DFT results

r2SCAN+rVV10 with HSE06 band edges run on tetragonal zirconia-type ZrO2(101) with a Na(110) overlayer finished: Schottky barrier to the conduction band = 0.532 eV
r2SCAN+rVV10 with HSE06 band edges run on film of hexagonal YSi2(10-11) on SnF3(111) (remark: this method failed a lab check: a barrier's change between two metals on one substrate) finished: Schottky barrier to the conduction band = 0.906 eV, Schottky barrier to the valence band = 3.07 eV